Q: What does optB88-vdW//rev-vdW-DF2 give for the Langmuir–Hinshelwood step SiI* + H* → HI* + Si* on Si-terminated tetragonal MoSi2(112) (remark: the same calculation in rev-vdW-DF2 missed its lab check; the surface itself rearranges; only an estimate, as no saddle converged)?
A: The Ea relative to separately adsorbed reactants is 1.30 eV.

Q: What does RPBE//rev-vdW-DF2 give for the reaction Ta((CH3)3CN)(N(CH3)2)2(NH2)* + H* → Ta((CH3)3CN)(N(CH3)2)(NH2)* + HN(CH3)2* on N-terminated ε-TaN(10-11) (remark: a lower minimum lies just before the saddle)?
A: The Ea relative to separately adsorbed reactants is 0.72 eV.

Q: What does r2SCAN+rVV10//rev-vdW-DF2 give for the reaction Rh(acac)(cod)* + O* → Rh(acac)* + cyclo[CH(O)CH2CH2CHCHCH2CH2CH]* on Rh(211) (acac: acetylacetonate, cod: 1,5-cyclooctadiene) (remark: the same calculation in rev-vdW-DF2 missed its lab check; the saddle is only one stage's, and another may be higher; a much lower path may exist; DFT didn't follow the whole path; the slab's lower magnetic state isn't used)?
A: The Ea relative to separately adsorbed reactants is 2.90 eV.

Q: What does rev-vdW-DF2 give for the surface reaction AlCl3* + CoCl2* ⟶ AlCl4* + CoCl* on the Al/Co-terminated CoAl(110) slab (remark: this method missed its lab check; only an estimate, as no saddle converged)?
A: The Ea relative to separately adsorbed reactants is 1.10 eV.